α-cristobalite SiO2(101) surface with 4.9 single silanol groups per nm², band of the Si-H stretch of SiH2 bonded to two O (2 modes per cell) at the reacting site after the step O-SiH3* + H2O → O-SiH2(OH)* + H2 (earlier: SiH3(NiPr2) binds at O-H and loses NiPr2 as HNiPr2), 1.6 nm² cell by PBEsol (remark: the product may have lower forms) → ⟨d⟩ of the stretching bonds 1.489 Å
amorphous InGaZnO4, Ga atom (bonded to 4 O; 3.31 Å from the defect) at an O vacancy (charge +2; the missing O was bonded to 1 In, 1 Ga and 1 Zn; nearest metals Ga at 2.3 Å, In at 2.5 Å, Zn at 2.7 Å, Ga at 2.7 Å and Ga at 3.2 Å) by LAK on r²SCAN geometries (remark: such values missed their lab check; a learned potential made the glass) → ⁷¹Ga quadrupolar coupling constant C_Q 25.3 MHz